rev-vdW-DF2 run on C2H5 adsorbed on Cl-precovered Mo(110) with 8.9 Cl atoms per nm², 1.12 nm² of surface per periodic cell (remark: this method missed its lab check on clean surfaces) finished: E_f (vs. CH4(g), H2(g)) = 2.10 eV, adsorption energy relative to that on the clean surface (positive = destabilized) = 1.70 eV
rev-vdW-DF2 run on SiH3SiHSiH3 adsorbed on Si-terminated tetragonal MoSi2(112) precovered with 4.0 N(CH3)2 per nm², 1.24 nm² cell (remark: this method missed its lab check on clean surfaces) finished: E_f (vs. SiH4(g), H2(g)) = -0.01 eV, adsorption energy relative to that on the clean surface (positive = destabilized) = 1.07 eV
HISS run on V_O near an interface of HfO2/SiO2/Si(001), 2.3 Å into the amorphous SiO2 from interface 3, the second interface of SiO2 with HfO2, at a site bonded to 2 Si, Fermi level at the VBM of Si, against O2 molecules (remark: one site in one model; not checked against measurements) finished: E_f (q = 0) = 6.08 eV
r2SCAN+rVV10//rev-vdW-DF2 run on COOH adsorbate on Ir(211) with an existing adlayer of 1.6 C5H4Me per nm², 1.82 nm² of surface per periodic cell (remark: the same calculation in rev-vdW-DF2 missed its lab check on clean surfaces) finished: formation energy (gas-phase references: H2O, CH4, H2) = 0.64 eV
RPBE//rev-vdW-DF2 run on RhCl adsorbed on (110)-oriented, Al/Rh-terminated RhAl after prior adsorption of 7.9 CH per nm², 1.01 nm² of surface per periodic cell (remark: the same calculation in rev-vdW-DF2 missed its lab check on clean surfaces; the surface itself rearranges; the search may have missed a lower arrangement of the layer) finished: reaction energy of formation from solid rhodium, gaseous HCl and gaseous H2 = -1.10 eV, adsorption energy relative to that on the clean surface (positive = destabilized) = -1.13 eV
DFT-r2SCAN run on interstitial gallium near the interface between amorphous Al2O3 and the underlying amorphous InGa3Zn2O8, 5.2 Å into the amorphous Al2O3 from interface 2, bonded to 4 O at charge +3, bonded to 1 O at charge +1, Fermi level at the VBM of amorphous InGa3Zn2O8, against α-Ga (remark: one site in one model; not checked against measurements) finished: E_f (q = +3) = -5.15 eV, E_f (q = +2) = -2.53 eV, E_f (q = +1) = -0.34 eV
DFT-r2SCAN run on an As vacancy near the interface of pseudomorphic In0.5Ga0.5As on InP(001), 3.7 Å into the In0.5Ga0.5As from interface 1, at a site bonded to 2 Ga + 2 In, Fermi level at the VBM of In0.5Ga0.5As, against grey As (remark: one site in one model; not checked against measurements) finished: E_f (q = +3) = 3.29 eV, E_f (q = +1) = 2.33 eV, E_f (q = 0) = 2.85 eV, E_f (q = -2) = 4.17 eV
rev-vdW-DF2 run on SiHC(CH3)(NCH3)2 adsorbed on Ni/Si-terminated NiSi(010) (axes b < a < c) (remark: this method missed its lab check) finished: formation energy ΔE_f with respect to gaseous CH4, NH3, SiH4 and H2 = 2.34 eV